Simulation summary

SnZn3S4 (P-43m) was studied in PET-OMat-S (machine-learned potential), where its volume equals 23.5 Å³/atom.
Within DFT (r2SCAN), In₂GaPAs₂ (Pm, No. 6) is found to have a volume of 25.6 Å³/atom.
Ti₅Co₆Ni (Immm, No. 71) was studied in EAM (force field) (remark: doubtful: it relaxed to a cell whose proportions differ from the given one's by over 8%), where its volume equals 13.7 Å³/atom.
Within r²SCAN+D3(BJ), Hf3SnSe6Te2 (Cm) is found to have a volume of 27.4 Å³/atom.
Within hybrid DFT (HSE06), BaMgS₂O₈ (R3̄, No. 148) is found to have a volume of 12.8 Å³/atom.
Hg₂Tl₄SeO (P2/m, No. 10) was studied in MS0, where its volume equals 28.2 Å³/atom.
BeAg2SiSe4 (I-4) was studied in DFT (PBEsol), where its volume equals 21.8 Å³/atom.
Within DFT (PBEsol), Hg₄ZnSe₂Te₃ (R3m, No. 160) is found to have a volume of 30.9 Å³/atom.